DFT results

* electron-induced fragmentation of a free Mo(OAc)₂ molecule into Mo(OAc) + OAc⁺ + 2e⁻ with the ion in a rearranged structure: PBE0-D3(BJ)//ωB97X-D3(BJ) (remark: not checked against measurements) thermochemical threshold at 0 K 13.15 eV
* quartz (SiO₂) in P3₂21, Cᵢ defect, charge -1, spin 1/2, about C1 symmetry, nucleus: O with 2 Si at 1.62 to 1.63 Å, 2.76 Å from the atom with the most spin: r²SCAN on HSE06 geometries ¹⁷O CQ -4.81 MHz, spin-up minus spin-down electron count in the atom's Voronoi cell 0.014 electrons
* amorphous Si3N4 with 4.3 NH2 and 4.3 NH per nm², reaction [C2H3O2]* + MoOF4 → F* + [C2H3O2]MoOF3 at a full inhibitor layer of acetic acid (bound by AcOH + NH2* → C2H3O2* + NH3; 4.3 per nm²), 1.16 nm² cell: HSE06-D3(BJ)//r²SCAN+rVV10 (remark: not checked against measurements; its edge-sharing tetrahedra may be unusually reactive; its electronic state is in doubt; one patch of a glass that a learned potential made; the by-product is still bonded; the slab has a lower form) reaction energy ΔEr from isolated reactants to the intermediate before by-product release 0.86 eV
* gas-phase DEA reaction BHF + e⁻ → BF + H⁻: PBE0-D3(BJ)//ωB97X-D3(BJ) (remark: not checked against measurements) thermochemical threshold at 0 K 1.65 eV
* zinc-blende SiGe, nearest-neighbor B(Ge)–P(Si) pair, ordered alloy, lowest-energy configuration for each charge state: DFT (r2SCAN) (remark: not checked against measurements) relaxation volume in charge state 0 -23.2 Å³, strain derivative of the formation energy in charge state 0 under tensile biaxial strain in the (001) plane 159 meV/%, ∂E_form/∂ε for [110] uniaxial loading with free lateral relaxation, tensile strain positive, charge 0 77 meV/%
* amorphous MoO3 with 4.1 OH per nm² (a model of molybdenum's native oxide), reaction O-H* + HfCpCl3 → O-Hf(C5H5)Cl2* + HCl (HfCpCl3 = trichloro(cyclopentadienyl)hafnium), 1.46 nm² cell: optB88-vdW//r²SCAN+rVV10 (remark: not checked against measurements; one patch of a glass that a learned potential made) reaction energy with the products still adsorbed, referenced to the separated reactants -0.70 eV, reaction energy from the separated reactants to the separated products -0.09 eV, E_des of the gaseous product 0.60 eV
* the reaction SiF* → F* + Si* on Ir(211): optB88-vdW//rev-vdW-DF2 (remark: the same calculation in rev-vdW-DF2 missed its lab check) activation energy from the adsorbed reactant 1.91 eV
* Si(111), with one H on each top Si atom, after adsorbing 3.5 H per nm², reaction 1/2 H2(g) → H(surface), 1.15 nm² cell: RPBE//r²SCAN+rVV10 (remark: r2SCAN+rVV10 missed its lab check on metals; a rebuilt layer, which a real surface needn't reach) mean energy of reaction for building up this coverage from zero 0.34 eV, ΔEr averaged over the coverage interval starting at 1.7 nm⁻² and ending at this coverage 0.35 eV